DFT results

a-InGaZnO<sub>4</sub> at a low density of 4.75 g/cm³, O atom (bonded to 1 In, 1 Ga and 1 Zn; to 2 In, 1 Ga and 1 Zn without the defect; 1.90 Å from the defect) at interstitial H (charge -1; as a hydroxyl; nearest metals Ga at 2.3 Å, In at 2.6 Å, Zn at 3.0 Å, Ga at 3.1 Å and In at 3.1 Å) / HSE06 on r²SCAN geometries (remark: such values missed their lab check; a learned potential made the glass; metals trap two of the electrons, and in HSE06 such forms are almost never as stable as charge +1) / C_Q(¹⁷O) -3.95 MHz
gaseous TiCl(NH2)2, name: diamidochlorotitanium / CCSD(T)//ωB97X-D3(BJ) (remark: not checked against measurements; a ground state's spin is unsure) / EA_ad 0.48 eV / vertical electron detachment energy of the anion 0.96 eV